Computed values

transition-state theory on HSE06-D3(BJ)//r2SCAN+rVV10 with a ωB97M-V cluster correction gives the reaction GeH4(g) → GeH3* + H* (dissociative adsorption) at the two atoms of one dimer (bare Si and bare Si) on otherwise Br-terminated Si(001)-(2×1) (surface supercell of 2.36 nm²) (remark: r2SCAN+rVV10 missed its lab check on barriers) a decadic logarithm of the rate per available site in 1/s, from the gas phase over the barrier, at 1 Torr and 400 °C of 4.5, a decadic logarithm of the rate per available site in 1/s, from the gas phase over the barrier, at 1 Torr and 600 °C of 4.1, a decadic logarithm of the rate per available site in 1/s, from the gas phase over the barrier, at 1 Torr and 800 °C of 3.9, a decadic logarithm of the rate per available site in 1/s, from the gas phase over the barrier, at 1 Torr and 1000 °C of 3.8, a base-10 logarithm of the rate constant (s⁻¹) at 400 °C, with the adsorbed state as the initial state of 9.8 and a base-10 logarithm of the rate constant (s⁻¹) at 600 °C, with the adsorbed state as the initial state of 10.4.